DFT results

With DFT-PBEsol, we obtain for the point defect Nb(Cr) in trichromium silicide in Pm-3n (8.33% Nb-doped) an average DOS within approximately ±0.4 eV of the Fermi level of 0.661 states/eV per atom.

Calculations on a neutral N vacancy (site 4 of 5) in Zr2TaNb5N5 in Pmm2 (26-atom cell) with r2SCAN+SOC yield an average DOS within approximately ±0.4 eV of the Fermi level of 0.569 states/eV per atom.

Calculations on CrNbS4 in P-6m2 with optB86b-vdW (remark: doubtful: a missing or small moment may come from starting with too little spin, or none) yield an average DOS within approximately ±0.4 eV of the Fermi level of 0.493 states/eV per atom.

With DFT (LDA), we obtain for Ag in Fm-3m an average DOS within approximately ±0.4 eV of the Fermi level of 0.293 states/eV per atom.

With r2SCAN+rVV10, we obtain for TaWS2Se2 in P3m1 an average DOS within approximately ±0.4 eV of the Fermi level of 0.350 states/eV per atom.

With DFT-r2SCAN, we obtain for the point defect Au(Cu) (next to 6 Al and 4 Co) in CoCuAl2 in Cmmm (substituted fraction x = 1/9) (remark: doubtful) an average DOS within approximately ±0.4 eV of the Fermi level of 0.580 states/eV per atom.

Calculations on the point defect Au(Ni) (next to 4 Fe, 6 Ni and 2 Pt) in Fe2Pt3Ni3 in P4mm (16.7% Au-doped) with LDA (VWN) yield an average DOS within approximately ±0.4 eV of the Fermi level of 1.049 states/eV per atom, a spin polarisation near the Fermi level of -48.23 %, a net spin magnetisation per cell of 17.41 Bohr magnetons and a highest spin magnetic moment among all atomic sites of 2.978 Bohr magnetons.

Calculations on TaNbWP3 in Amm2 with DFT-PBEsol yield an average DOS within approximately ±0.4 eV of the Fermi level of 0.329 states/eV per atom.

With DFT-PBEsol, we obtain for the neutral point defect V(S) (site 3 of 6) in TiSnTaS6 in P3m1 (calculated in a cell of 36 atoms) an average DOS within approximately ±0.4 eV of the Fermi level of 0.255 states/eV per atom.

With DFT-r2SCAN, we obtain for Ti2IrPtSi4 in Pm an average DOS within approximately ±0.4 eV of the Fermi level of 0.408 states/eV per atom.

With WC, we obtain for Ca4InAuN2 in Amm2 an average DOS within approximately ±0.4 eV of the Fermi level of 0.320 states/eV per atom and an E_mix (ref. Ca2AuN and Ca2InN, both P21/m) of 23.73 meV/atom.

With DFT (LDA), we obtain for the point defect Ta(Nb) in NbWS2Se2 in P-6m2 (substituted fraction x = 1/4) an average DOS within approximately ±0.4 eV of the Fermi level of 0.390 states/eV per atom.

With rev-vdW-DF2, we obtain for As substituting for Si (next to 3 C) in Si3C in R3m (1 in 21) an average DOS within approximately ±0.4 eV of the Fermi level of 0.149 states/eV per atom.

With DFT-PBEsol, we obtain for beta-tin an average DOS within approximately ±0.4 eV of the Fermi level of 0.477 states/eV per atom.

Calculations on As substituting for Si in Ti3Co3GeSi2 in P-62m (25% As) with DFT-PBE yield an average DOS within approximately ±0.4 eV of the Fermi level of 0.731 states/eV per atom.

Calculations on YAl2Ge2 in P-3m1 with DFT-r2SCAN yield an average DOS within approximately ±0.4 eV of the Fermi level of 0.296 states/eV per atom.

With AM05, we obtain for the point defect Cu(Ru) in zirconium ruthenium phosphide in P31m (substituted fraction x = 1/9) an average DOS within approximately ±0.4 eV of the Fermi level of 0.512 states/eV per atom.

With DFT-PBE, we obtain for TiW3Al2C2 in P-3m1 an average DOS within approximately ±0.4 eV of the Fermi level of 0.456 states/eV per atom.

Calculations on the point defect As(Si) (site 5 of 7) in Ta2W2GeSi7 in Cm (14.3% As-doped) with DFT-r2SCAN yield an average DOS within approximately ±0.4 eV of the Fermi level of 0.245 states/eV per atom.

Calculations on the point defect Se(Sb) in Ga4Sb3P in P-43m (8.33% Se-doped) with PBEsol+D3 yield an average DOS within approximately ±0.4 eV of the Fermi level of 0.167 states/eV per atom.

With r2SCAN+SOC, we obtain for NbMoN2 in P-6m2 an average DOS within approximately ±0.4 eV of the Fermi level of 0.409 states/eV per atom.

With DFT-PBE, we obtain for the point defect Ga(Ta) (site 2 of 2) in tantalum carbide in P63mc (substituted fraction x = 1/16) an average DOS within approximately ±0.4 eV of the Fermi level of 0.423 states/eV per atom.

With BLYP, we obtain for the neutral point defect V(C) (site 2 of 2) in Ti4C3N in R-3m (calculated in a cell of 32 atoms) an average DOS within approximately ±0.4 eV of the Fermi level of 0.283 states/eV per atom.

Calculations on Sn3Ge3Si4 in R3m with DFT-PBEsol yield an average DOS within approximately ±0.4 eV of the Fermi level of 0.078 states/eV per atom.